DFT results

LDA run on InAl₃P₂As₂ (Cmm2), lattice fixed to that of GaAl₃P₂As₂ finished: calculated minimum direct band gap = 1.222 eV